Computed values

Within PBE+D3(BJ), AlB5N6 (P-62m) (uniaxial strain ∥ [1-100]: -1.5%) is found to have a directional harmonic mean hole mass ⟨1/m_h*⟩⁻¹ of 1.006 m0, an energy relative to the unstrained structure of 4.573 meV/atom and a stress along the uniaxial loading direction (positive for tension) of -10.22 GPa.